First-principles data

compound & space group & functional & result \\
\hline
Au$_{4}$RhZn$_{5}$ & P4/mmm & DFT (r2SCAN) & Bader partial charge averaged over Rh sites -0.53 e; Bader partial charge averaged over Au sites -0.60 e; Bader partial charge averaged over Zn sites 0.59 e \\
AsTeTl$_{5}$ & P2$_{1}$/m & r2SCAN+rVV10 & Bader partial charge averaged over Tl sites 0.29 e; Bader partial charge averaged over As sites -0.75 e; Bader partial charge averaged over Te sites -0.70 e \\
Au$_{4}$BaCa$_{2}$Mg & R-3m & DFT (r2SCAN) & Bader partial charge averaged over Ba sites 1.29 e; Bader partial charge averaged over Ca sites 1.38 e; Bader partial charge averaged over Mg sites 1.51 e; Bader partial charge averaged over Au sites -1.39 e \\
Br$_{6}$Cl$_{2}$MnNa$_{6}$ & Fm-3m & r2SCAN+U+rVV10 & Bader partial charge averaged over Na sites 0.87 e; Bader partial charge averaged over Mn sites 1.36 e; Bader partial charge averaged over Br sites -0.80 e; Bader partial charge averaged over Cl sites -0.89 e \\
GdHgNi$_{2}$ & Pmma & DFT (r2SCAN) & Bader partial charge averaged over Gd sites 1.51 e; Bader partial charge averaged over Ni sites -0.36 e; Bader partial charge averaged over Hg sites -0.80 e \\
AlCu$_{2}$InNi$_{2}$Zr$_{2}$ & P-4m2 & DFT (r2SCAN) & Bader partial charge averaged over Zr sites 1.49 e; Bader partial charge averaged over Ni sites -1.17 e; Bader partial charge averaged over Cu sites -0.82 e; Bader partial charge averaged over In sites -0.11 e; Bader partial charge averaged over Al sites 1.12 e \\
Ba$_{4}$SbSn & I4$_{1}$/amd & DFT (r2SCAN) & Bader partial charge averaged over Ba sites 1.15 e; Bader partial charge averaged over Sn sites -2.48 e; Bader partial charge averaged over Sb sites -2.13 e \\
Au$_{8}$SiZn$_{2}$ & Cm & DFT (r2SCAN) & Bader partial charge averaged over Au sites -0.30 e; Bader partial charge averaged over Zn sites 0.68 e; Bader partial charge averaged over Si sites 1.00 e \\
V8Ga2Al & C2/m & DFT (r2SCAN) & Bader partial charge averaged over V sites 0.25 e; Bader partial charge averaged over Ga sites -0.98 e; Bader partial charge averaged over Al sites -0.07 e \\
Al$_{3}$Fe$_{7}$H$_{2}$ & Cmmm & DFT (r2SCAN) & Bader partial charge averaged over Fe sites -0.38 e; Bader partial charge averaged over Al sites 1.16 e; Bader partial charge averaged over H sites -0.42 e \\
Er$_{2}$NiSn$_{6}$ & Cmmm & DFT (r2SCAN) & Bader partial charge averaged over Er sites 1.46 e; Bader partial charge averaged over Ni sites -0.53 e; Bader partial charge averaged over Sn sites -0.40 e \\
Co$_{3}$Fe$_{5}$ & I4/mmm & DFT (r2SCAN) & Bader partial charge averaged over Fe sites 0.15 e; Bader partial charge averaged over Co sites -0.26 e \\
C$_{18}$H$_{14}$F$_{2}$N$_{2}$Si & P-1 & r2SCAN+rVV10 & Bader partial charge averaged over N sites -0.56 e; Bader partial charge averaged over H sites 0.07 e; Bader partial charge averaged over Si sites 3.14 e; Bader partial charge averaged over C sites -0.06 e; Bader partial charge averaged over F sites -0.88 e \\
Ca4SnS5 & I4/mmm & DFT (r2SCAN) & Bader partial charge averaged over Ca sites 1.52 e; Bader partial charge averaged over Sn sites 1.05 e; Bader partial charge averaged over S sites -1.43 e \\
CoPSrZn & P4/nmm & r2SCAN+rVV10 & Bader partial charge averaged over Sr sites 1.33 e; Bader partial charge averaged over Co sites 0.08 e; Bader partial charge averaged over Zn sites -0.44 e; Bader partial charge averaged over P sites -0.97 e \\
C$_{8}$H$_{24}$N$_{7}$Ta & C2/m & r2SCAN+rVV10 & Bader partial charge averaged over Ta sites 2.69 e; Bader partial charge averaged over C sites 0.34 e; Bader partial charge averaged over N sites -0.82 e; Bader partial charge averaged over H sites 0.01 e \\
Ag$_{4}$S$_{4}$Zr & I-42m & DFT (r2SCAN) & Bader partial charge averaged over Ag sites 0.40 e; Bader partial charge averaged over Zr sites 1.97 e; Bader partial charge averaged over S sites -0.90 e \\
AgInScZn & F-43m & DFT (r2SCAN) & Bader partial charge averaged over Sc sites 1.47 e; Bader partial charge averaged over Ag sites -0.88 e; Bader partial charge averaged over Zn sites -0.50 e; Bader partial charge averaged over In sites -0.08 e \\
C$_{2}$SiV$_{4}$ & Cmcm & DFT (r2SCAN) & Bader partial charge averaged over V sites 1.18 e; Bader partial charge averaged over Si sites -1.19 e; Bader partial charge averaged over C sites -1.76 e \\
PaO(PO4) & C2/c & DFT (r2SCAN) & Bader partial charge averaged over Pa sites 3.13 e; Bader partial charge averaged over P sites 3.90 e; Bader partial charge averaged over O sites -1.41 e \\
Co$_{3}$ScSi$_{2}$ & P6/mmm & DFT (r2SCAN) & Bader partial charge averaged over Sc sites 1.67 e; Bader partial charge averaged over Co sites -0.68 e; Bader partial charge averaged over Si sites 0.18 e \\
BaSr$_{3}$Zn$_{3}$ & R-3m & DFT (r2SCAN) & Bader partial charge averaged over Ba sites 0.92 e; Bader partial charge averaged over Sr sites 0.84 e; Bader partial charge averaged over Zn sites -1.15 e \\
Ag$_{2}$EuTe$_{2}$ & P-3m1 & r2SCAN+rVV10 & Bader partial charge averaged over Ag sites 0.16 e; Bader partial charge averaged over Eu sites 1.38 e; Bader partial charge averaged over Te sites -0.85 e \\
Ba$_{3}$LaO$_{9}$Rh$_{2}$ & P-3m1 & DFT (r2SCAN) & Bader partial charge averaged over Ba sites 1.59 e; Bader partial charge averaged over La sites 2.05 e; Bader partial charge averaged over Rh sites 1.71 e; Bader partial charge averaged over O sites -1.14 e \\
GaPt$_{4}$Sb$_{3}$Sr$_{2}$ & P-4m2 & DFT (r2SCAN) & Bader partial charge averaged over Sr sites 1.44 e; Bader partial charge averaged over Pt sites -1.10 e; Bader partial charge averaged over Ga sites 0.47 e; Bader partial charge averaged over Sb sites 0.35 e \\
Cu$_{3}$F$_{12}$K$_{4}$Mg & Cmmm & r2SCAN+U & Bader partial charge averaged over K sites 0.89 e; Bader partial charge averaged over Cu sites 1.46 e; Bader partial charge averaged over Mg sites 1.79 e; Bader partial charge averaged over F sites -0.81 e \\
ordered Ga$_{0.5}$Al$_{1.5}$O$_{3}$ & R-3 & DFT (r2SCAN) & Bader partial charge averaged over Ga sites 2.01 e; Bader partial charge averaged over Al sites 2.59 e; Bader partial charge averaged over O sites -1.63 e \\
C$_{14}$H$_{14}$INO & P2$_{1}$ & r2SCAN+rVV10 & Bader partial charge averaged over C sites 0.11 e; Bader partial charge averaged over H sites 0.07 e; Bader partial charge averaged over O sites -1.21 e; Bader partial charge averaged over N sites -1.36 e; Bader partial charge averaged over I sites 0.09 e \\
HgIn$_{2}$Te$_{2}$ & P2$_{1}$/m & r2SCAN+rVV10 & Bader partial charge averaged over Hg sites -0.12 e; Bader partial charge averaged over In sites 0.69 e; Bader partial charge averaged over Te sites -0.63 e \\
FeNi$_{2}$Te$_{3}$ & P2$_{1}$/m & r2SCAN+rVV10 & Bader partial charge averaged over Ni sites -0.05 e; Bader partial charge averaged over Fe sites 0.62 e; Bader partial charge averaged over Te sites -0.18 e \\
Ag$_{2}$C$_{2}$O$_{6}$Zn & C2/m & DFT (r2SCAN) & Bader partial charge averaged over Ag sites 0.74 e; Bader partial charge averaged over Zn sites 1.50 e; Bader partial charge averaged over C sites 2.35 e; Bader partial charge averaged over O sites -1.28 e \\
CoIrTiZr & F-43m & DFT (r2SCAN) & Bader partial charge averaged over Zr sites 1.61 e; Bader partial charge averaged over Ti sites 1.43 e; Bader partial charge averaged over Co sites -0.66 e; Bader partial charge averaged over Ir sites -2.37 e \\